We ran DFT-PBEsol on monoclinic BaSrCdTeO6 [Cm, No. 8] (keeping the BaSrZnTeO6 lattice) and found that its nearest-neighbor distance averaged over all atoms is 2.048 angstrom and its Cd-site bond length averaged over the 6 nearest neighbours is 2.170 angstrom.

We ran DFT-r2SCAN on In4BiSb2Se [I-42m] (+2% biaxial strain in the (100) plane, other dimensions held) and found that its nearest-neighbor distance averaged over all atoms is 2.862 angstrom, its shortest center-to-vertex distance in the Se coordination polyhedron is 2.828 angstrom and its longest Se–X distance (X = first-shell neighbor) is 2.828 angstrom.

We ran DFT-r2SCAN on hexagonal Hf3NbC2N2 [P-6m2, No. 187] (keeping the Hf3ZrC2N2 lattice) and found that its nearest-neighbor distance averaged over all atoms is 2.260 angstrom and its Nb-site bond length averaged over the 6 nearest neighbours is 2.257 angstrom.

We ran DFT-r2SCAN on Mo2CuAl [P4/mmm] (on the lattice of Ti2CuAl) and found that its nearest-neighbor distance averaged over all atoms is 2.721 angstrom and its Mo-site bond length averaged over the 12 nearest neighbours is 2.766 angstrom.

When rhombohedral Ga3Al5As4Bi4 [R3m, No. 160] (keeping the Ga3Al5As4Sb4 lattice) is calculated with DFT-r2SCAN, the nearest-neighbor distance averaged over all atoms is 2.518 angstrom and the Bi-site bond length averaged over the 4 nearest neighbours is 2.646 angstrom.

We ran DFT-r2SCAN on HfGeS2 [R-3m] (on the lattice of HfSnS2) and found that its nearest-neighbor distance averaged over all atoms is 2.628 angstrom and its Ge-site bond length averaged over the 2 nearest neighbours is 2.858 angstrom.

We ran DFT-r2SCAN on hexagonal YNi3Zn2 [P6/mmm, No. 191] (keeping the YNi3Cu2 lattice) and found that its nearest-neighbor distance averaged over all atoms is 2.489 angstrom and its Zn-site bond length averaged over the 6 nearest neighbours is 2.420 angstrom.

When rhombohedral SrPtH2 [R-3m, No. 166] is calculated with DFT-HSE06, the nearest-neighbor distance averaged over all atoms is 1.869 angstrom, the cell length a is 4.350 angstrom, the length of lattice vector c is 12.44 angstrom and the Sr-site bond length averaged over the 6 nearest neighbours is 2.548 angstrom.